DFT results

Mn6LuSe8 [Fm-3m]
functional: HSE06
remark: not the ground state
mean atomic volume: 31.4 A^3/atom